First-principles data

Formula & Symmetry & Case & Theory & Remark & Result \\
\hline
monoclinic ZrO2 & P21/c & Ga on Zr's site next to a vacancy of O, in its lowest form at each charge & DD-r2SCAN & not checked against measurements & charge-state +1 relaxation volume, Fermi level pinned to the valence band edge -4.0 Å^3; defect relaxation volume in charge state +1 at E$_{F}$ = E$_{CBM}$ -3.7 Å^3; change in formation energy per unit tensile biaxial strain in the (001) plane for charge state +1 with the Fermi level at the valence band maximum 146 meV/%; formation energy change per unit tensile strain under [100] uniaxial stress, q = +1, E$_{F}$ at the valence band maximum 43 meV/% \\
Ta$_{4}$N$_{3}$ & I4/mmm, no. 139 & interstitial hydrogen (H$_{\mathrm{i}}$) diffusion, at the energy maximum along the (001) in-plane migration path, 2 Ta and 1 N around H & r2SCAN & rough, from a coarse k-mesh & defect relaxation volume 4.8 Å^3 \\
AlN & - & Zr$_{\mathrm{Al}}$-C$_{\mathrm{N}}$ complex, most stable geometry for each charge state & DD-r2SCAN & not checked against measurements & charge-state -1 relaxation volume, Fermi level pinned to the valence band edge 13.4 Å^3; defect relaxation volume in charge state -1 at E$_{F}$ = E$_{CBM}$ 6.4 Å^3; change in formation energy per unit tensile biaxial strain in the (001) plane for charge state -1 with the Fermi level at the valence band maximum -511 meV/%; strain derivative of the defect formation energy for uniaxial stress along [100] (tensile strain positive), charge state -1, E$_{F}$ at the VBM, minimum over defect orientations -208 meV/%; max. dE_f/dε over orientations (uniaxial stress ∥ [100], tensile ε > 0, q = -1, E$_{F}$ = E$_{VBM}$) -169 meV/% \\
diamond (C) & - & C$_{\mathrm{i}}$-Al$_{\mathrm{C}}$ complex, most stable geometry for each charge state & DD-r2SCAN & - & V$_{rel}$ (q = 0) 19.0 Å^3; biaxial strain coefficient of the defect formation energy ((001) plane, tensile positive), lowest value over all orientations, charge state 0 -1283 meV/%; biaxial strain coefficient of the defect formation energy ((001) plane, tensile positive), highest value over all orientations, charge state 0 -716 meV/%; lowest slope of formation energy vs. tensile strain among defect orientations, uniaxial stress along [110], charge 0 -677 meV/%; highest slope of formation energy vs. tensile strain among defect orientations, uniaxial stress along [110], charge 0 -300 meV/% \\
wurtzite BeO & P6$_{3}$mc, no. 186 & V$_{\mathrm{Be}}$-Na$_{\mathrm{Be}}$ complex, in the lowest-lying minimum on its diffusion path & PBEsol & the pair may not be bound; not checked against measurements & charge-state -3 relaxation volume, Fermi level pinned to the valence band edge 19.1 Å^3; defect relaxation volume in charge state -3 at E$_{F}$ = E$_{CBM}$ -4.0 Å^3 \\
GaN & - & F$_{\mathrm{i}}$-Mn$_{\mathrm{Ga}}$ complex, most stable geometry for each charge state & HSE06 & not checked against measurements & charge-state +1 relaxation volume, Fermi level pinned to the valence band edge 6.2 Å^3; defect relaxation volume in charge state +1 at E$_{F}$ = E$_{CBM}$ 12.3 Å^3; change in formation energy per unit tensile biaxial strain in the (001) plane for charge state +1 with the Fermi level at the valence band maximum -154 meV/%; strain derivative of the defect formation energy for uniaxial stress along [100] (tensile strain positive), charge state +1, E$_{F}$ at the VBM, minimum over defect orientations -58 meV/%; max. dE_f/dε over orientations (uniaxial stress ∥ [100], tensile ε > 0, q = +1, E$_{F}$ = E$_{VBM}$) -41 meV/% \\
GaAs & - & Ru$_{\mathrm{Ga}}$, most stable geometry for each charge state & DD-r2SCAN & the spin is unsure & charge-state -1 relaxation volume, Fermi level pinned to the valence band edge -1.2 Å^3; defect relaxation volume in charge state -1 at E$_{F}$ = E$_{CBM}$ -19.4 Å^3; change in formation energy per unit tensile biaxial strain in the (001) plane for charge state -1 with the Fermi level at the valence band maximum 6 meV/%; strain derivative of the defect formation energy for uniaxial stress along [110] (tensile strain positive), charge state -1, E$_{F}$ at the VBM, minimum over defect orientations -19 meV/%; max. dE_f/dε over orientations (uniaxial stress ∥ [110], tensile ε > 0, q = -1, E$_{F}$ = E$_{VBM}$) 26 meV/% \\
β-Si$_{3}$N$_{4}$ & - & Si$_{\mathrm{N}}$-Si$_{\mathrm{N}}$ complex, most stable geometry for each charge state & DD-r2SCAN & the pair may not be bound; not checked against measurements & charge-state +2 relaxation volume, Fermi level pinned to the valence band edge 32.0 Å^3; defect relaxation volume in charge state +2 at E$_{F}$ = E$_{CBM}$ 36.5 Å^3; change in formation energy per unit tensile biaxial strain in the (001) plane for charge state +2 with the Fermi level at the valence band maximum -1393 meV/%; formation energy change per unit tensile strain under [100] uniaxial stress, q = +2, E$_{F}$ at the valence band maximum -401 meV/% \\
Ta & P4$_{2}$/mnm, no. 136 & interstitial hydrogen (H$_{\mathrm{i}}$) diffusion, H at the maximum of the energy profile for [001] diffusion, neighboring 3 Ta & r2SCAN & rough, from a coarse k-mesh & defect relaxation volume 2.9 Å^3 \\
α-quartz SiO2 & P3221 & C on Si's site next to Mg on Si's site, in its lowest form at each charge & r2SCAN & depends on the cell's size; not checked against measurements & V$_{rel}$ (q = 0) -1.1 Å^3; dE_f/dε for biaxial strain in the (001) plane, tension positive, q = 0 -96 meV/%; lowest slope of formation energy vs. tensile strain among defect orientations, uniaxial stress along [100], charge 0 -44 meV/%; highest slope of formation energy vs. tensile strain among defect orientations, uniaxial stress along [100], charge 0 -31 meV/% \\
cubic Y$_{2}$O$_{3}$ & - & He$_{\mathrm{i}}$, in the lowest-lying minimum on its diffusion path & r2SCAN & not checked against measurements & V$_{rel}$ (q = 0) 2.0 Å^3 \\
α-Al2O3 & R-3c & Zn on Al's site next to interstitial Cu, in its lowest form at each charge & HSE06 & not checked against measurements & charge-state +1 relaxation volume, Fermi level pinned to the valence band edge 15.2 Å^3; defect relaxation volume in charge state +1 at E$_{F}$ = E$_{CBM}$ 23.4 Å^3 \\
zinc-blende Si$_{0.5}$Ge$_{0.5}$ & - & Re$_{\mathrm{Si}}$, atomically ordered alloy, global-minimum geometry for each charge state q & DD-r2SCAN & not checked against measurements & V$_{rel}$ (q = 0) 3.5 Å^3; biaxial strain coefficient of the defect formation energy ((001) plane, tensile positive), lowest value over all orientations, charge state 0 -32 meV/%; biaxial strain coefficient of the defect formation energy ((001) plane, tensile positive), highest value over all orientations, charge state 0 -9 meV/%; lowest slope of formation energy vs. tensile strain among defect orientations, uniaxial stress along [110], charge 0 -15 meV/%; highest slope of formation energy vs. tensile strain among defect orientations, uniaxial stress along [110], charge 0 -5 meV/% \\
Si2N2O & Cmc21 & interstitial Au, in the lowest form on its migration path & PBEsol & a rival form or path lies close; not checked against measurements & charge-state -1 relaxation volume, Fermi level pinned to the valence band edge 14.7 Å^3; defect relaxation volume in charge state -1 at E$_{F}$ = E$_{CBM}$ 4.3 Å^3 \\
hafnon (HfSiO$_{4}$) & - & Ni$_{\mathrm{Hf}}$, most stable geometry for each charge state & DD-r2SCAN & not checked against measurements & charge-state -2 relaxation volume, Fermi level pinned to the valence band edge 2.3 Å^3; defect relaxation volume in charge state -2 at E$_{F}$ = E$_{CBM}$ -5.5 Å^3 \\
beta-Ga$_{2}$O$_{3}$ & - & N$_{\mathrm{O}}$-Hf$_{\mathrm{Ga}}$ complex, most stable geometry for each charge state & HSE06 & the pair may not be bound; not checked against measurements & charge-state +1 relaxation volume, Fermi level pinned to the valence band edge 10.2 Å^3; defect relaxation volume in charge state +1 at E$_{F}$ = E$_{CBM}$ 17.6 Å^3 \\